HSEsol gives RbLiMgSe2 in I-4m2, #119 a volume of 25.5 Å³ per atom.
DFT (PBE) gives Ni2Be5N2 in Immm, #71 a shear modulus of 78 GPa and a Young's modulus of 200 GPa.
HSE06 hybrid DFT predicts that AgSn3SbTe5 in Cm has a theoretical least direct gap of 0.42 eV.
HSE06 hybrid DFT gives LiFe(O2)2 in P42/n, #86 an energy of formation of -0.83 eV per atom.
r2SCAN meta-GGA predicts that Na5InS4 in P-421c, #114 has an energy of formation of -1.17 eV per atom.
DFT (PBE) gives K2ThO3 in Immm a volume of 18.4 Å³ per atom.
r2SCAN+rVV10 gives TcBr3 in Pmmn a density of 5.13 g/cm³, an energy above competing phases of 31 meV/atom and a cohesive energy of 3.27 eV/atom.
r2SCAN meta-GGA predicts that V2Re in P-3m1, #164 has a density of 11.73 g/cm³, a cohesive energy of 6.00 eV/atom and a states at Fermi level of 0.54 per eV per atom.